Within DD-r2SCAN, Cu on Ga's site next to N on As's site in zinc-blende GaAs [F-43m] (in its lowest form at each charge) is found to have a relaxation volume (charge -2, Fermi level at the valence band top) of -32.8 Å³, a relaxation volume (charge -2, Fermi level at the conduction band bottom) of -69.1 Å³, a slope of the formation energy with tensile biaxial strain in the (001) plane (charge -2, Fermi level at the valence band top) of 175 meV/%, a slope of the formation energy with tensile strain under uniaxial stress along [110] (charge -2, Fermi level at the valence band top, minimum over orientations) of 79 meV/% and a slope of the formation energy with tensile strain under uniaxial stress along [110] (charge -2, Fermi level at the valence band top, maximum over orientations) of 94 meV/%.

H in place of one Mo atom in the top plane of the Mo(100) surface (H sits at the side of the vacancy, whose formation is included) was studied in r2SCAN+rVV10 on rescaled rev-vdW-DF2 geometries (remark: the same calculation in rev-vdW-DF2 missed its lab check on pure metals; metastable, as the impurity lies lower away from the site), where its substitution energy (H taken from gaseous ½ H2, Mo returned to solid Mo) equals -0.10 eV and its segregation energy (from the like site 4.6 Å deep, negative if this site is favored) equals -3.22 eV.